Computed values

PbGe3Sn2S2Se4 [Amm2] by SevenNet-0 (machine-learned potential) (remark: doubtful: the cell and its end members may not have kept one structure) → mixing energy relative to Pb2SnSSe2 and Ge2SnSSe2 in the I4mm structure -7.498 meV per atom